| compound | space group | functional | calculated electronic band gap [eV] |
|---|---|---|---|
| rhombohedral SbGaSeTe2 | R3m, rhombohedral | vdW-DF-C09 | 0.00 |